First-principles data

Calculations on Bi2ClF5 (P2_1/m, no. 11) with an optimally tuned hybrid (PBE-based) yield a tuned short-range Fock exchange fraction α of 36.6 % and a spread of the Wannier function used for tuning of 1.32 Å².